Within r²SCAN, Ta$_3$Mo$_2$Ni$_2$C$_3$ (I4/mmm) is found to have a ρ of 12.24 g/cm3, an E$_{coh}$ of 7.10 eV/atom and a density of states at the Fermi level of 0.47 per eV per atom.
TiTaAlC (P63mc) was studied in PBE, where its ρ equals 7.84 g/cm3, its energy relative to competing phases equals -40 meV atom⁻¹, its E$_{coh}$ equals 6.84 eV/atom and its density of states at the Fermi level equals 0.33 per eV per atom.
PbFe$_2$O$_4$ (I$\bar{4}$) was studied in r2SCAN+U, where its ρ equals 5.52 g/cm3 and its energy relative to competing phases equals 122 meV atom⁻¹.
Within r²SCAN, Cs2NiO3 (Cmcm) is found to have a ρ of 4.65 g/cm3, an energy relative to competing phases of 60 meV atom⁻¹ and an E$_{coh}$ of 3.64 eV/atom.
Within r2SCAN+U, double perovskite La$_2$FeCrO$_6$ (P2$_1$/c) is found to have a ρ of 6.66 g/cm3 and an energy relative to competing phases of 4 meV atom⁻¹.
Within r2SCAN+rVV10, AuSbTe (C2/c) is found to have a ρ of 9.09 g/cm3, an energy relative to competing phases of -38 meV atom⁻¹ and an E$_{coh}$ of 3.16 eV/atom.
Measurements on CsReBr4 (Pbca) find a density of 5.11 g/cm³ (single crystal, X-ray density, X-ray diffraction). Within r2SCAN+rVV10, CsReBr4 (C2/c) is found to have a ρ of 5.45 g/cm3 and an E$_{coh}$ of 3.24 eV/atom.
Cr$_2$O$_5$ (Pmmn) was studied in r2SCAN+rVV10, where its ρ equals 3.47 g/cm3, its energy relative to competing phases equals 59 meV atom⁻¹ and its E$_{coh}$ equals 4.98 eV/atom.
K$_2$P$_4$O$_{11}$ (C2) was studied in r²SCAN, where its ρ equals 2.31 g/cm3, its energy relative to competing phases equals 3 meV atom⁻¹ and its E$_{coh}$ equals 5.05 eV/atom.
spinel LiTi$_2$O$_4$ was studied in r2SCAN+U, where its ρ equals 3.69 g/cm3, its energy relative to competing phases equals 0 meV atom⁻¹ and its density of states at the Fermi level equals 0.04 per eV per atom.
Within optB86b-vdW, TlInI$_2$ (Amm2) is found to have a ρ of 6.32 g/cm3 and an energy relative to competing phases of 1 meV atom⁻¹.
Within r²SCAN, Ag5Hg2O6 (C2/m) is found to have a ρ of 7.06 g/cm3, an energy relative to competing phases of 113 meV atom⁻¹, an E$_{coh}$ of 2.61 eV/atom and a density of states at the Fermi level of 0.45 per eV per atom.